[DFT-PBEsol] hafnium molybdenum nitride (HfMoN₂) (No. 58), -0.5% [010] uniaxial strain: average volume per atom = 11 Å^3/atom